DFT results

| compound | case | method | remark | result |
|---|---|---|---|---|
| Ge(100)-(2×1)-H with singly H-terminated dimer atoms | reaction Ge-H* + SiH3(NiPr2) → Ge-NiPr2* + SiH4 (ligand's swap with surface hydrogen), 1.28 nm² cell | r2SCAN+rVV10 | not checked against measurements | activation barrier (from the adsorbed state) 1.70 eV; transition-state energy (relative to the separated reactants) 1.23 eV; reverse barrier (from the adsorbed products) 0.98 eV; overall barrier (largest rise from any state to a later one, desorption included) 1.70 eV |
| hydroxylated α-cristobalite SiO2(101) (single silanols, 4.9 OH/nm²) | reaction O-SnBr3* + NH3 → O-SnBr2(NH2)* + HBr (co-reactant's ligand exchange; following O-H* + SnBr4 → O-SnBr3* + HBr; the grafted Sn is bonded to one O of the surface), 1.63 nm² cell | rev-vdW-DF2//r2SCAN+rVV10 | r2SCAN+rVV10 missed its lab check on barriers | activation barrier (from the adsorbed state) 1.39 eV; transition-state energy (relative to the separated reactants) 0.26 eV; reverse barrier (from the adsorbed products) 0.02 eV; overall barrier (largest rise from any state to a later one, desorption included) 1.83 eV |
| β-Si3N4(0001) (OH: 6.0 nm⁻², NH: 6.0 nm⁻²) | etch step (*N)2(*NH)Si(OH) + H2O(g) + H2O(g) → (*N)(*NH)Si(OH)2 + *NH + H2O(g) (H2O breaking the Si-N back bond (to *N), with a second H2O as the proton's relay), 1.50 nm² cell | r2SCAN+rVV10 | this method missed its lab check on barriers; the surface is metastable, as it has a lower form | activation barrier (from the adsorbed state) 2.09 eV; transition-state energy (relative to the separated reactants) 0.83 eV; reverse barrier (from an intermediate) 0.97 eV |
| F/Si(100)-(2×1) with F-Si-Si-F dimers | etch step (*Si)2(*SiF)SiF + H2O(g) → (*Si)2SiF(OH) + *SiHF (H2O breaking the Si-Si dimer bond), 1.18 nm² cell | HSE06-D3(BJ)//r2SCAN+rVV10 with a ωB97M-V cluster correction | r2SCAN+rVV10 missed its lab check on barriers | activation barrier (from the adsorbed state) 1.22 eV |
| hydroxylated α-Al2O3(0001) surface (15.3 bridging OH nm⁻²) | reaction O-H* + O-SiH(NMe2)2* → (O)2SiH(NMe2)* + HNMe2 (later ligand exchange; following O-H* + SiH(NMe2)3 → O-SiH(NMe2)2* + HNMe2; the grafted Si is bonded to one O of the surface), 1.37 nm² cell | HSE06-D3(BJ)//r2SCAN+rVV10 | r2SCAN+rVV10 missed its lab check on barriers; a higher saddle may lie on the way; a lower path may exist | activation barrier 0.89 eV |